Calculated properties

With r2SCAN with HSE06 band edges, we obtain for WB2 on O-terminated diamond(001) (remark: this method failed its lab check) a ΦBn of 3.01 eV and a ΦBp of 2.29 eV.